DFT results

[r²SCAN] cubic RhNiGe in No. 216: near-Fermi-level density of states (DOS, window half-width ≈ 0.4 eV) = 0.450 states/eV per atom, G_H = 57.84 GPa, VRH-averaged elastic modulus E = 157.1 GPa, elastic tensor component C11 = 275.9 GPa, elastic tensor component C12 = 138.3 GPa, elastic tensor component C44 = 51.49 GPa
[r²SCAN+SOC] hexagonal ScPd2Zn3 in No. 191, platinum dopant on a palladium site, Pt doping level: 25%: near-Fermi-level density of states (DOS, window half-width ≈ 0.4 eV) = 0.509 states/eV per atom